Relaxed structures from a DFT study of a Ga vacancy near the interface of SiO2 on the polar faces of Al0.25Ga0.75N

They can include metastable forms and reference structures, such as a clean host or a free molecule. Learned potentials proposed many of the starting structures, and made any amorphous part.

A periodic cell (Al40Ga117H12N150O146Si66, charge -2, net moment 1 μB), relaxed in HSE06:
531
Lattice="11.0371 11.4701 0 -11.9201 11.4701 0 0.8757 -0.6175 24.9292" pbc="T T T"
N -2.985 7.164 0.467
N -9.165 8.833 0.46
N -3.394 18.712 0.547
N -6.843 11.075 0.591
N -2.082 4.135 0.691
N 0.215 6.471 0.676
N -6.061 7.917 0.686
Si 4.213 9.265 0.747
N -2.482 15.597 0.676
N 5.777 16.31 0.743
N 2.851 17.154 0.72
N -0.272 17.899 0.726
N 3.306 5.733 0.792
N 0.621 14.798 0.835
N -5.665 16.449 0.783
N -1.122 1.104 0.948
N 1.043 3.385 0.87
N -0.616 9.527 0.895
N -3.665 10.303 0.852
N 7.764 10.308 0.89
N 1.505 11.75 0.875
N -10.049 11.88 0.889
N -1.481 12.55 0.917
N 6.76 13.305 0.9
N -4.667 13.389 0.857
N -1.162 21.027 0.871
N 3.681 14.05 0.963
N -7.762 14.176 0.959
Ga -3.462 5.385 1.234
Ga -1.152 7.688 1.238
Ga -7.373 9.308 1.214
Ga -3.862 16.895 1.235
Ga -0.303 4.715 1.32
N 5.35 8.067 1.277
Ga -4.253 8.497 1.298
Al -10.424 10.06 1.292
N 4.59 10.87 1.291
Ga -5.103 11.572 1.329
Ga -8.169 12.343 1.298
Ga -0.743 16.131 1.334
Ga 1.484 18.485 1.27
Ga -1.624 19.173 1.273
Ga 2.814 3.983 1.433
Al 5.02 6.251 1.423
Ga 1.996 7.042 1.396
Ga 7.185 8.502 1.387
N 2.62 8.85 1.356
Al -1.935 10.808 1.432
Al 0.224 13.039 1.445
Ga -2.858 13.835 1.385
Ga 8.553 13.839 1.417
Ga 2.371 15.39 1.419
Al 4.576 17.618 1.366
Al 0.581 1.653 1.465
Al 1.177 9.975 1.467
Al 9.469 10.829 1.46
Ga 6.338 11.491 1.479
Ga 3.304 12.212 1.49
Ga 5.449 14.585 1.515
Ga -5.978 14.701 1.457
N -3.449 5.438 3.232
N -1.208 7.7 3.227
N -4.318 8.472 3.249
N -7.361 9.223 3.218
N -1.601 19.178 3.25
N 0.676 21.447 3.212
N 0.625 1.637 3.331
N -0.314 4.681 3.278
N -2.039 10.778 3.309
N 9.468 10.785 3.336
N -5.138 11.552 3.287
N -8.188 12.318 3.282
N 0.207 13.096 3.317
N -2.917 13.853 3.336
N -0.724 16.144 3.285
N -3.85 16.907 3.253
N 4.57 17.679 3.272
N 1.55 18.477 3.259
N 2.814 3.971 3.381
N 5.008 6.144 3.357
N 1.941 6.929 3.39
N 7.26 8.483 3.355
N 1.039 10.011 3.362
N 6.411 11.579 3.427
N 3.25 12.36 3.433
N 8.542 13.875 3.362
N -5.984 14.658 3.398
N 5.467 14.664 3.429
N 2.378 15.464 3.358
N 4.145 9.226 3.714
Al 5.486 7.937 3.777
Al 2.362 8.728 3.819
Ga 1.037 3.434 3.938
Ga -2.08 4.206 3.915
Ga 0.153 6.453 3.917
Ga -2.968 7.207 3.885
Al -6.051 7.98 3.853
Ga -0.727 9.484 3.907
Ga -3.819 10.268 3.897
Ga -6.897 11.021 3.899
Ga 4.612 11.065 3.925
Ga -9.961 11.798 3.867
Ga -1.578 12.574 3.916
Ga 9.887 12.585 3.935
Ga -4.693 13.338 3.943
Ga -7.774 14.121 3.926
Ga 0.602 14.887 3.94
Ga -2.51 15.663 3.912
Al -5.578 16.422 3.922
Al 5.881 16.436 3.916
Al 2.828 17.213 3.903
Ga -0.251 17.933 3.878
Ga -3.362 18.669 3.927
Al 1.955 20.223 3.878
Ga -1.119 20.962 3.875
Al 3.275 5.713 3.962
Ga 7.698 10.258 3.988
Ga 1.494 11.794 3.976
Ga 6.792 13.357 4.014
Ga 3.68 14.141 4
N -2.965 7.234 5.846
N -6.062 8.017 5.77
N 5.455 7.99 5.79
N 2.382 8.716 5.848
N -0.731 9.494 5.849
N -9.976 11.804 5.824
N -5.566 16.415 5.83
N 5.886 16.44 5.818
N 2.798 17.221 5.814
N 1.971 20.2 5.812
N -1.133 20.974 5.83
N 0.995 3.436 5.88
N -2.037 4.209 5.873
N 3.243 5.726 5.864
N 0.164 6.432 5.891
N -3.858 10.298 5.864
N 7.645 10.302 5.94
N -6.876 10.999 5.876
N 4.614 11.031 5.94
N 1.489 11.811 5.903
N -1.594 12.569 5.86
N 9.88 12.577 5.877
N -4.716 13.296 5.892
N 6.76 13.325 5.948
N -7.793 14.105 5.883
N 3.679 14.133 5.937
N 0.562 14.904 5.879
N -2.46 15.666 5.87
N -0.237 17.907 5.861
N -3.366 18.691 5.885
Al 1.928 6.966 6.415
Al -7.33 9.247 6.435
Al 4.155 9.236 6.386
Ga 1.052 10.003 6.447
Ga -2.055 10.775 6.449
Ga -2.93 13.856 6.443
Al 1.495 18.445 6.422
Ga 0.625 21.495 6.445
Ga 0.62 1.619 6.461
Ga 2.787 3.937 6.456
Al -0.297 4.68 6.461
Ga -3.398 5.455 6.513
Ga 5.034 6.234 6.485
Ga -1.189 7.726 6.469
Ga -4.304 8.5 6.483
Ga 7.185 8.483 6.498
Ga 9.447 10.774 6.466
Al -5.149 11.55 6.464
Al 6.334 11.558 6.5
Ga -8.213 12.306 6.462
Ga 3.268 12.306 6.497
Ga 0.168 13.091 6.49
Ga 8.55 13.868 6.467
Ga -6.011 14.644 6.478
Ga 5.462 14.663 6.51
Ga 2.337 15.43 6.467
Al -0.728 16.154 6.451
Ga -3.823 16.913 6.52
Ga 4.574 17.713 6.494
Ga -1.599 19.2 6.466
N -0.3 4.647 8.348
N 1.927 6.935 8.337
N 4.192 9.217 8.34
N -0.734 16.129 8.343
N 1.494 18.426 8.333
N 0.648 1.573 8.412
N 2.81 3.896 8.399
N -1.215 7.758 8.414
N -7.297 9.221 8.356
N 1.053 10.081 8.419
N -2.048 10.764 8.389
N 9.45 10.764 8.405
N -5.157 11.57 8.366
N 6.329 11.578 8.403
N -8.247 12.344 8.432
N 0.196 13.05 8.432
N -2.94 13.85 8.37
N 8.54 13.853 8.389
N -6.052 14.687 8.444
N 2.363 15.39 8.404
N -1.633 19.229 8.418
N 0.63 21.552 8.419
N -3.445 5.436 8.472
N 5.073 6.229 8.499
N -4.348 8.475 8.455
N 7.147 8.469 8.477
N 3.227 12.351 8.464
N 5.424 14.7 8.464
N -3.876 16.901 8.481
N 4.621 17.712 8.495
Ga 0.11 6.449 8.919
Ga 2.391 8.753 8.854
Al -7.798 14.138 8.933
Al 3.672 14.145 8.937
Ga -0.319 17.921 8.94
Ga 1.947 20.225 8.908
Ga 1.034 3.381 9.038
Ga -2.065 4.16 9.025
Ga 3.292 5.667 9.008
Ga -3.824 10.274 8.991
Ga 7.66 10.272 8.993
Ga -6.91 11.029 8.996
Ga 4.566 11.018 8.993
Al -9.973 11.832 9.015
Al 1.498 11.822 9.023
Ga -1.618 12.566 8.97
Ga 9.87 12.572 8.969
Ga -4.709 13.372 9.006
Ga 6.768 13.377 9.027
Ga 0.589 14.856 9.045
Ga -2.501 15.626 9.02
Ga 2.841 17.149 9.032
Ga -2.972 7.232 9.101
Al -6.054 8.001 9.143
Al 5.427 7.995 9.127
Ga -0.707 9.526 9.06
Al -5.595 16.413 9.134
Al 5.879 16.421 9.141
Ga -3.402 18.698 9.105
Ga -1.14 20.994 9.063
N 0.15 6.481 10.845
N 2.362 8.677 10.786
N -7.833 14.181 10.78
N 3.635 14.189 10.778
N -2.048 4.105 10.94
N -3.792 10.285 10.911
N 7.69 10.29 10.918
N -1.628 12.579 10.876
N 9.852 12.589 10.876
N -2.486 15.57 10.937
N -0.284 17.948 10.869
N 1.917 20.157 10.855
N 0.988 3.303 10.992
N 3.211 5.711 11.005
N -2.952 7.238 11.042
N -6.948 11.014 10.989
N 4.523 11.006 11.006
N -9.953 11.847 10.972
N 1.521 11.833 10.979
N -4.661 13.377 10.954
N 6.81 13.385 10.975
N 0.549 14.772 10.992
N 2.763 17.189 11.018
Al 1.881 6.946 11.089
N -6.138 8.075 11.141
N 5.345 8.071 11.131
N -0.662 9.567 11.061
N -5.605 16.399 11.107
N 5.867 16.404 11.104
N -3.384 18.706 11.051
N -1.102 21.038 11.069
Al 1.436 18.418 11.164
Ga -8.148 12.438 11.397
Ga 3.322 12.439 11.393
Ga -0.281 4.678 11.52
Ga -10.32 10.042 11.518
Ga 1.171 10.011 11.528
Ga -2.05 10.822 11.521
Ga 9.429 10.83 11.5
Ga -5.13 11.584 11.501
Ga 6.341 11.581 11.506
Al 0.099 12.998 11.547
Al -2.902 13.831 11.543
Ga -0.723 16.134 11.531
Al 0.536 1.535 11.554
Ga 2.75 3.89 11.645
Al 3.93 9.306 11.609
Al 8.574 13.838 11.554
Ga -6.089 14.549 11.575
Ga 5.374 14.552 11.577
Ga -3.323 5.407 11.663
Ga -1.147 7.729 11.718
Ga -4.262 8.539 11.679
Ga 7.215 8.539 11.676
Al -7.531 9.333 11.657
Ga 2.305 15.354 11.656
Ga -3.759 16.873 11.67
Ga -1.592 19.197 11.739
Ga 4.97 6.22 11.799
Ga 4.526 17.686 11.804
O 4.655 13.552 13.048
O 2.613 9.615 13.05
O -8.711 9.738 13.116
O -6.746 13.541 13.054
O 0.223 0.924 13.164
H 2.804 3.8 13.17
O -0.104 5.205 13.246
H -0.951 7.858 13.237
O -0.214 12.433 13.171
O -2.62 13.608 13.239
O 8.881 13.611 13.244
H 2.359 15.267 13.181
O -5.011 11.38 13.27
O 6.499 11.418 13.277
O -0.549 16.607 13.269
H -1.372 19.316 13.257
O -2.791 5.281 13.383
O -3.957 8.919 13.45
O 7.526 8.932 13.441
O -3.23 16.747 13.394
O 4.973 6.142 13.641
O 4.504 17.537 13.638
O -2.408 11.05 13.707
O 9.063 11.057 13.801
Si -1.632 12.557 13.941
Si -3.986 10.417 14.018
Si 7.482 10.419 14.037
Si 9.854 12.556 13.961
Si -1.399 5.298 14.182
Si -1.845 16.705 14.204
Si 4.781 13.851 14.636
Si -8.437 9.291 14.696
Si 2.953 9.339 14.656
Si -6.673 13.793 14.655
O 2.812 19.174 14.674
O 3.386 7.81 14.835
O 4.237 10.3 14.769
O 5.917 15.025 14.755
O -5.515 14.928 14.882
Si 4.195 6.416 15.024
O -7.054 10.031 15.004
Si 3.671 17.833 14.982
O -8.166 14.23 15.109
O -1.28 4.068 15.214
O -1.42 6.615 15.166
O 3.309 14.221 15.207
O -1.766 15.461 15.23
O -1.811 18.002 15.21
O 3.034 5.291 15.261
O 2.531 16.706 15.268
O -0.81 1.517 15.474
O 6.816 10.447 15.53
O -4.532 10.517 15.548
O 5.285 12.615 15.528
O -1.301 12.926 15.48
O -6.307 12.511 15.555
O 1.192 3.299 15.692
O 1.748 9.608 15.705
Si 5.304 11.025 15.741
O 0.715 14.687 15.682
Si 2.734 3.793 15.806
O -9.577 9.584 15.804
O -3.772 5.68 15.881
Si -6.07 10.956 15.884
Si 2.232 15.23 15.86
Si -0.376 3.01 15.991
Si -0.851 14.411 16.009
O -4.133 17.046 15.974
Si 6.669 15.631 16.053
Si -4.766 15.542 16.179
Si -2.571 6.738 16.274
Si -2.952 18.14 16.328
O 5.124 6.545 16.389
O -6.475 6.578 16.36
O -2.915 8.321 16.52
O 8.636 8.27 16.492
O -0.704 9.784 16.569
O -0.979 21.085 16.589
O 7.721 14.578 16.674
O -3.747 14.469 16.824
Si 0.816 9.425 17.034
Si 0.539 20.863 17.137
O 4.699 10.695 17.191
O 5.493 15.76 17.167
Si 9.486 9.408 17.284
Si -2.108 9.474 17.339
O -5.929 15.735 17.291
O 3.079 3.784 17.363
O -6.499 10.658 17.405
O 2.457 15.293 17.442
O 8.666 10.796 17.492
O -0.84 3.117 17.553
O -1.254 14.525 17.585
O -2.057 6.232 17.723
O 0.826 7.909 17.668
O -2.988 10.794 17.681
Si 5.114 17.242 17.687
Si 5.627 5.768 17.759
O -2.435 17.716 17.802
O 0.678 19.417 17.9
Si -2.404 3.034 18.017
Si -2.79 14.455 18.143
O -10.084 10.55 18.209
O 1.323 10.503 18.156
O -4.6 6.311 18.499
O 6.951 6.289 18.601
Si 3.099 4.647 18.705
Si 4.884 11.087 18.738
O 1.752 5.551 18.754
O 4.369 5.663 18.764
O -1.64 8.973 18.809
Si 8.011 11.557 18.788
O 8.411 13.105 18.763
Si 2.653 16.087 18.814
O 3.929 17.087 18.762
O -2.073 20.438 18.799
Si -3.084 5.817 18.905
Si -6.552 11.157 18.943
O 6.435 11.419 18.884
O -2.906 4.206 19.031
Si 1.222 7.056 19.018
Si -3.476 11.574 19.04
O -2.952 13.089 18.967
Si -3.432 17.289 19.01
O 4.059 12.433 19.105
O -7.48 12.483 19.072
O -3.253 15.675 19.112
O 1.379 17.054 19.083
O -5.048 11.588 19.273
Si 0.979 18.611 19.306
O 4.428 9.745 19.532
O 2.486 7.884 19.564
Si -10.3 11.128 19.72
Si 1.186 11.09 19.677
O 3.261 3.497 19.815
O 2.025 1.207 19.88
O -7.05 9.896 19.851
O 1.629 12.631 19.866
O 2.928 14.895 19.868
Si -8.435 13.383 20.049
O 2.247 19.355 19.975
O 0.018 6.871 20.104
Si 9.875 9.926 20.111
O 8.565 10.85 20.134
O 11.114 10.948 20.114
Si 3.098 13.304 20.095
Si -1.552 9.851 20.174
O -0.327 10.893 20.16
O -2.622 6.534 20.263
Si 3.215 9.07 20.349
O -2.86 10.771 20.307
O -0.294 18.578 20.317
O -2.904 17.983 20.364
Si -8.227 9.198 20.728
O 2.138 10.232 20.66
O -9.425 10.286 20.786
Si -1.305 7.117 21.013
Si -1.687 18.747 21.128
O -1.406 8.71 21.283
O -2.008 20.329 21.287
O -7.765 13.343 21.496
O 3.761 13.21 21.567
O 3.677 8.432 21.75
O 5.457 11.179 21.758
O -7.849 8.755 22.247
O -6.046 11.43 22.166
O -1.428 6.445 22.51
Si 4.84 12.477 22.511
Si -6.789 12.772 22.635
O -1.637 18.298 22.689
O 1.413 7.164 22.796
Si 2.803 7.954 23.04
Ga 5.928 10.071 23.074
O 5.417 4.909 23.236
O -5.386 8.669 23.205
O 4.876 15.63 23.237
O 1.196 18.751 23.232
O -0.056 4.263 23.286
O 5.967 13.343 23.272
O -1.027 13.443 23.288
O -0.701 16.001 23.275
O -4.015 17.223 23.283
O -1.319 1.871 23.41
O -2.743 4.041 23.388
O -4.1 6.266 23.384
O 1.345 11.816 23.38
O -5.866 13.817 23.398
O -3.228 14.748 23.436
O 2.267 16.152 23.379
O 1.467 0.797 23.511
O 2.739 4.497 23.467
O -2.774 8.331 23.547
Ga -5.45 10.433 23.529
O 4.225 18.064 23.533
Ga 1.215 5.513 23.622
O 8.357 8.27 23.595
O -1.106 10.276 23.644
O 10.144 10.303 23.635
O 7.512 10.724 23.591
O -3.683 10.906 23.592
Si 2.28 19.852 23.57
Si -2.538 6.748 23.654
O -9.514 9.83 23.723
O 3.956 11.679 23.699
O -7.859 12.097 23.735
Ga 6.534 15.113 23.716
Ga -4.875 15.597 23.667
Ga 0.693 17.054 23.691
Si -2.929 18.239 23.709
Si -1.301 3.423 23.806
Si -5.346 7.244 23.839
O 2.445 9.377 23.811
Si -1.677 14.82 23.769
Si 3.734 16.529 23.85
Ga -0.271 0.514 23.908
Si 4.068 5.271 23.934
O 3.676 6.867 23.858
Ga -0.397 11.919 23.875
O 5.211 8.807 24.035
Si -2.591 9.844 24.018
Si 8.7 9.767 24.06
Si 2.515 10.995 24.053
Si -9.252 11.39 24.062
H 1.534 14.196 24.742
H 1.977 2.787 24.776
H 0.269 8.995 24.804
H 7.575 12.632 24.808
H -3.81 12.829 24.764
H -0.346 20.483 24.781
H 4.643 13.401 24.878
H -6.74 13.655 24.868
